Computed values

rev-vdW-DF2//r2SCAN+rVV10 gives the reaction [C2H5O]* + HfCl4 → Cl* + [C2H5O]HfCl3 at a full inhibitor layer of ethanol (bound by EtOH + OH* → C2H5O* + H2O; 4.1 per nm²) on a-TiO2 (4.1 OH/nm²) (A = 1.46 nm² per cell) (remark: not checked against measurements; one patch of a glass that a learned potential made) an overall energy change of reaction from isolated reactants to isolated products of -0.08 eV.
RPBE//rev-vdW-DF2 gives the reaction Ru(Cp)* + H* → Ru* + CpH* on Al-terminated RuAl(100) (remark: this method puts whole depositions too far uphill) a reaction energy E_rxn, non-interacting separate adsorbates of 1.49 eV.
RPBE//rev-vdW-DF2 gives the reaction Ti(CH3CH(CH3)O)N* → Ti(CH3CH(CH3)O)* + N* on N/Ti-terminated TiN(100) (remark: this method puts whole depositions too far uphill) a reaction energy E_rxn, non-interacting separate adsorbates of 3.03 eV.
rev-vdW-DF2 on r2SCAN+rVV10 geometries predicts that the reaction Al-O + NH3 → Al-NH2 + H-O of one molecule with one Al-O bond in amorphous Al2O3 (at one 1.88 Å bond picked for a low transition state, with the attacked Al bonded to 5 O, and the leaving O to 3 Al at angles of 94° and 131° to the bond) (remark: the same calculation in r2SCAN+rVV10 missed its lab check on reaction energies; a learned potential made the glass; other bonds change too; the search is unsure in glasses with a metal; the attacked bond doesn't fully break) has a net reaction energy E_rxn (reference: molecule in vacuum and empty glass matrix, negative values favorable) of 0.38 eV.
RPBE//rev-vdW-DF2 predicts that CHCHCCHCHC* → CHCCHCHC* + CH* on Co(0001) (remark: not checked against measurements) has a reaction energy E_rxn, non-interacting separate adsorbates of -0.31 eV.
r2SCAN+rVV10//rev-vdW-DF2 predicts that the reaction Al(C2H5)3Br* → Al(C2H5)3* + Br* on Al/Sc-terminated Al3Sc(111) (remark: this method puts whole depositions too far uphill) has a reaction energy E_rxn, non-interacting separate adsorbates of -0.49 eV.
rev-vdW-DF2//r2SCAN+rVV10 predicts that the reaction H* + H* → H2(g) (recombinative desorption) at neighbouring atoms of two dimers in one row (Si-H and Si-H) on otherwise clean silicon (001)-2×1 surface with one carbon atom just beneath the site (A = 2.36 nm² per surface cell) (remark: not checked against measurements; a bare dimer is flat rather than buckled in some state; a state with two lone dangling bonds may have a lower, spin-polarized form) has an energy change of reaction, final state = separated products of 2.07 eV, an energy change of reaction up to the adsorbed products of 2.03 eV and an energy of desorption of the gaseous product of 0.04 eV.
optB88-vdW//rev-vdW-DF2 predicts that the reaction Al(EtCp)I* → AlI* + (EtCp)* on Al/Ni-terminated NiAl(110) (remark: this method puts whole depositions too far uphill) has a reaction energy E_rxn, non-interacting separate adsorbates of 0.46 eV.
r2SCAN+rVV10 predicts that the reaction Hf(NMe2)4 → C8H23HfN4* + H* (by C-H scission; Hf(NMe2)4 = tetrakis(dimethylamido)hafnium) at a full inhibitor layer of aniline (bound by aniline → C6H6N* + ½ H2; 2.6 per nm²) on clean Mo(110) surface (A = 1.54 nm² per cell) (remark: not checked against measurements; a product has no bond to the surface, and might desorb) has a reaction energy from the separated reactants to the adsorbed products of 0.12 eV.
rev-vdW-DF2 on r2SCAN+rVV10 geometries predicts that the reaction Si-OH + HF → Si-F + H2O of one molecule with one Si-OH bond in amorphous SiO2 with one OH group per six Si atoms (Si36O75H6 model) (average of 3 typical bonds) (remark: the same calculation in r2SCAN+rVV10 missed its lab check on reaction energies; the glass is a bond-switching model) has an overall reaction energy from the separated molecule and glass to the reacted glass and gaseous by-product (negative if exothermic) of -0.23 eV.
rev-vdW-DF2 predicts that NH2* → NH* + H* on the Al-terminated Al3Ti(110) surface (remark: not checked against measurements) has a reaction energy E_rxn, non-interacting separate adsorbates of -0.17 eV.
r2SCAN+rVV10//rev-vdW-DF2 predicts that the reaction N2H4* + O* → NH2NH* + OH* on Ru(0001) precovered with 11.8 O per nm² (1.02 nm² cell) (remark: not checked against measurements) has a reaction energy E_rxn, non-interacting separate adsorbates of -0.40 eV.